First-principles data

[r²SCAN] TiRu7O16 [Immm], Ti(2p) photoemission peak, reference: titanium, in space group 194: binding energy shift = 1.86 eV, screening part of the shift = 0.42 eV